Computed values

magnesium sulfide (MgS) [P6₃mc, hexagonal] (started as P63mc) was studied in LDA, where its energy relative to the P42/mnm structure equals -26.86 meV/atom.